{"formula": "Ga2TeSe", "sg": "P63mc", "case": "neutral Se vacancy, 32-atom cell, from the pure elements", "xc": "PET-OMat-S+D3(BJ) (machine-learned potential)", "defect formation energy [eV]": 2.99}
{"formula": "GaAl5N6", "sg": "R3", "case": "neutral Al vacancy (site 1 of 3), 48-atom cell", "xc": "r²SCAN", "net spin moment of the cell [μB]": 3, "largest spin moment on one atom [μB]": 0.466}